First-principles data

Mg6Pt5Ag, (001) film, about 14 Å thick ({101} on the underlying tetragonal axes), with Cd for the outermost Mg / HSE06 / near-Fermi-level density of states (DOS, window half-width ≈ 0.2 eV) 0.243 states/eV per atom
Co₂Ni₃As₂, thin (010)-oriented layer, thickness t ≈ 11 Å (ordered-cell indices) / PBEsol / near-Fermi-level density of states (DOS, window half-width ≈ 0.2 eV) 1.003 states/eV per atom / spin polarisation in the vicinity of the Fermi level -29.80 % / highest spin moment of any atom 1.348 Bohr magnetons
LaYNi₂Ge₄ (#38) / r2SCAN+rVV10 / near-Fermi-level density of states (DOS, window half-width ≈ 0.2 eV) 0.413 states/eV per atom
Au2Ag6Sb, (010) film, about 13 Å thick (on the ordered crystal's own axes), with Hg for the outermost Ag / r2SCAN / near-Fermi-level density of states (DOS, window half-width ≈ 0.2 eV) 0.288 states/eV per atom
(010) Gd₂B₃C₂ surface (#65), 20.5 Å thick layer / HSE06 / near-Fermi-level density of states (DOS, window half-width ≈ 0.2 eV) 0.236 states/eV per atom / spin polarisation in the vicinity of the Fermi level 3.97 % / highest spin moment of any atom 7.106 Bohr magnetons
ScPdSi (#187) / PBEsol / near-Fermi-level density of states (DOS, window half-width ≈ 0.2 eV) 0.409 states/eV per atom / Hill shear modulus 63.01 GPa / Young's modulus E in the Hill approximation 163.4 GPa / stiffness matrix element C11 266.0 GPa / stiffness matrix element C12 118.7 GPa / stiffness matrix element C13 88.07 GPa
ZrTaC (C2/m), (110) surface, 6.1 Å film / AM05 / near-Fermi-level density of states (DOS, window half-width ≈ 0.2 eV) 0.960 states/eV per atom
(001) V₂Pt surface (#69), 11.7 Å thick layer / optB88-vdW / near-Fermi-level density of states (DOS, window half-width ≈ 0.2 eV) 1.446 states/eV per atom
Au₄Ag₅ (#139) / PBEsol / near-Fermi-level density of states (DOS, window half-width ≈ 0.2 eV) 0.264 states/eV per atom
Pd₅Au₇, thin (100)-oriented layer, t_film ≈ 13 Å, surface ∥ parent {10-12}_hex, Cd replacing the outermost Au / PBEsol / near-Fermi-level density of states (DOS, window half-width ≈ 0.2 eV) 0.520 states/eV per atom
Fe2Ga3 (P-3m1), (0001) surface, 19.5 Å film / r2SCAN / near-Fermi-level density of states (DOS, window half-width ≈ 0.2 eV) 0.384 states/eV per atom / spin polarisation in the vicinity of the Fermi level -10.60 % / highest spin moment of any atom 2.749 Bohr magnetons
LaYCu₂Si₂, thin (112̄0)-oriented layer, film thickness ~8 Å, plane indexed on the ordered lattice, Ni replacing the outermost Cu atoms / r2SCAN / near-Fermi-level density of states (DOS, window half-width ≈ 0.2 eV) 0.498 states/eV per atom
TiNi2Cu (P4/mmm), (110) surface, 6.4 Å film / r2SCAN / near-Fermi-level density of states (DOS, window half-width ≈ 0.2 eV) 0.473 states/eV per atom
(112̄0) Ba₂Pt₆SiAs surface (#166), 13.4 Å thick layer / HSE06 / near-Fermi-level density of states (DOS, window half-width ≈ 0.2 eV) 0.137 states/eV per atom
(110) Sc₂HfIn surface (#123), 9.2 Å thick layer / r2SCAN+SOC / near-Fermi-level density of states (DOS, window half-width ≈ 0.2 eV) 1.000 states/eV per atom
MnPd2In (Fm-3m), (110) surface, 8.9 Å film / AM05 / near-Fermi-level density of states (DOS, window half-width ≈ 0.2 eV) 0.536 states/eV per atom / highest spin moment of any atom 4.214 Bohr magnetons